Calculated properties

With DFT-r2SCAN, we obtain for Au4Cu4Pt [I4/mmm] a mean Bader effective charge QB of Pt of -0.42 e, a mean Bader effective charge QB of Cu of 0.36 e and a mean Bader effective charge QB of Au of -0.26 e.